Ba1 Bi2 Ni2 (I4/mmm)
functional: r2SCAN
cell volume per atom: 25 Å³/atom